r2SCAN+U ΔSCF, scaled to measurement predicts that NaBaH3 in Pm-3m has a lowest Eu²⁺ 4f–5d absorption energy of 2.49 eV and an E_em(Eu²⁺, 5d→4f) of 1.52 eV.

r2SCAN+U ΔSCF, scaled to measurement predicts that NaBaScSi2O7 in P21/m has a lowest Eu²⁺ 4f–5d absorption energy of 3.36 eV and an E_em(Eu²⁺, 5d→4f) of 2.48 eV.

r2SCAN+U ΔSCF, scaled to measurement gives RbNa2BO3 in Pmmn a lowest Eu²⁺ 4f–5d absorption energy of 2.62 eV and an E_em(Eu²⁺, 5d→4f) of 2.08 eV.

r2SCAN+U ΔSCF, scaled to measurement gives CsBaI3 in Cmcm a lowest Eu²⁺ 4f–5d absorption energy of 2.92 eV and an E_em(Eu²⁺, 5d→4f) of 2.76 eV.